formula, space group, case, functional, result
3R-calcium disilicide, -, uniaxial strain ε = +1.2% along [11-20], r²SCAN, "density of states within about 0.2 eV of the Fermi level 0.189 states/eV per atom; mean Fermi velocity 4.096 10⁵ m/s; Drude plasma energy (mean over directions) 2.147 eV; resistivity times mean free path, ρλ (mean over directions) 50.27 10⁻¹⁶ Ω m²; energy relative to the unstrained cell 1.146 meV/atom; uniaxial stress, positive in tension 1.383 GPa"
Ti2YN, P63/mmc, on the lattice of Ti2InN, PBEsol, density of states within about 0.2 eV of the Fermi level 1.050 states/eV per atom
face-centered cubic rhodium metal, -, at a pressure of 15 GPa, LDA, density of states within about 0.2 eV of the Fermi level 1.177 states/eV per atom; mean Fermi velocity 6.587 10⁵ m/s
NiAs-type IrSn, P63/mmc, +0.8% biaxial strain in the (0001) plane, LDA, density of states within about 0.2 eV of the Fermi level 0.418 states/eV per atom; mean Fermi velocity 7.501 10⁵ m/s
InCu2Sb, "P-6m2, no. 187", -, PBE, density of states within about 0.2 eV of the Fermi level 0.316 states/eV per atom; mean Fermi velocity 9.732 10⁵ m/s
L21-TiNi2Al, -, -, optB88-vdW, density of states within about 0.2 eV of the Fermi level 0.864 states/eV per atom; mean Fermi velocity 3.105 10⁵ m/s
TiZr2N3, "I4/mmm, no. 139", with the lattice vectors of HfZr2N3, LDA, density of states within about 0.2 eV of the Fermi level 0.377 states/eV per atom
Ru3Ag, P4/mmm, -, r2SCAN+SOC, density of states within about 0.2 eV of the Fermi level 1.220 states/eV per atom
ThCr2Si2-type BaPd2As2, -, -, optB86b-vdW, density of states within about 0.2 eV of the Fermi level 0.443 states/eV per atom
Mo2ZrCN2, P3m1, -, r²SCAN, "density of states within about 0.2 eV of the Fermi level 0.480 states/eV per atom; Drude plasma energy (mean over directions) 4.909 eV; Drude plasma energy (in the basal plane) 5.650 eV; Drude plasma energy (along c) 2.908 eV; resistivity times mean free path, ρλ (mean over directions) 9.935 10⁻¹⁶ Ω m²; resistivity times mean free path, ρλ (in the basal plane) 7.657 10⁻¹⁶ Ω m²"
211 MAX phase Nb2AlC, -, "biaxial ε_∥ = -4.5%, (10-10) plane", LDA, density of states within about 0.2 eV of the Fermi level 0.379 states/eV per atom
B2 TaMo, -, with the lattice vectors of WMo, r²SCAN, "density of states within about 0.2 eV of the Fermi level 0.526 states/eV per atom; mean Fermi velocity 8.778 10⁵ m/s; Drude plasma energy (mean over directions) 8.533 eV; resistivity times mean free path, ρλ (mean over directions) 6.576 10⁻¹⁶ Ω m²"